{"formula": "tetragonal KLaHf2O6", "sg": "P4/mmm", "xc": "DFT-PBE", "volume [Å³/atom]": 14.2}
{"formula": "tetragonal Cu2GaBS4", "sg": "I-4", "xc": "DFT-PBE", "energy of formation [eV/atom]": -0.45}
{"formula": "cubic MgZn13", "sg": "Fm-3c", "xc": "BLYP", "calculated band gap [eV]": 0.00}
{"formula": "orthorhombic Mn2Co2N", "sg": "Cmmm", "xc": "DFT-HSE06", "net moment [μB/atom]": 1.80}
{"formula": "orthorhombic NbTi2TaC4", "sg": "Pmmm", "case": "external pressure of 16 GPa", "xc": "DFT-r2SCAN", "density of states within about 0.2 eV of the Fermi level [states/eV per atom]": 0.355}
{"formula": "Na2LiF3", "sg": "P-3m1", "case": "-2% biaxial strain in the (0001) plane", "xc": "GW (G0W0 from PBE)", "calculated band gap [eV]": 10.99}
{"formula": "MgCd3S4", "sg": "Amm2", "xc": "SCAN", "remark": "doubtful: it includes the strain energy of another functional's geometry", "energy of formation [eV/atom]": -1.02}
{"formula": "trigonal ZrTiS4", "sg": "P-3m1", "case": "+2.4% (0001) biaxial strain", "xc": "MACE-MPA-0+D3(BJ) (machine-learned potential)", "remark": "without LO-TO splitting", "top optical phonon [cm-1]": 327}